compound, symmetry, case, method, remark, result
the gas-phase dissociation Ta(SH)2 → Ta(SH) + SH, -, -, ωB97M-V//ωB97X-D3(BJ), not checked against measurements; a ground state's spin is unsure, bond dissociation energy at 0 K 4.00 eV
WSi2 (tungsten silicide), "I4/mmm, #139", Li dopant on a Si site, PBEsol on r2SCAN geometries, not checked against measurements; may not be converged with the cell's size, heat of solution of lithium (references: bulk Li and bulk Si) 0.93 eV
Zn vacancy near the buried interface between amorphous Al2O3 (top) and amorphous InGaZn4O7 (bottom), -, 2.4 Å into the amorphous InGaZn4O7 from interface 1, r2SCAN meta-GGA, one site in one model; shallow levels aren't counted; includes a wider rearrangement of the stack, equilibrium charge state over the entire bandgap of amorphous InGaZn4O7 -2 e
β-phase Si3N4 (0001) surface functionalized with NH2 at 6.0 groups/nm² and NH at 6.0 groups/nm², -, "etch step (*N)2(*NH)Zr(NH2) + HCl(g) → (*N)2(*NH)ZrCl + NH3(g) (HCl replacing NH2; Zr in place of the reacting Si atom; the site also has a dative bond to *NH), 1.50 nm² cell", transition-state theory on r2SCAN+rVV10, this method missed its lab check on barriers; a barrierless path may exist; a higher saddle may lie on the way; the products lie above the transition state; the saddle covers only a later part of the step; the saddle may be that of another motion, "log₁₀ k at 25 °C (barrier crossing from the start of the path, k in s⁻¹) 7.2; log₁₀ k at 250 °C (barrier crossing from the start of the path, k in s⁻¹) 9.6; log₁₀ k at 600 °C (barrier crossing from the start of the path, k in s⁻¹) 10.9"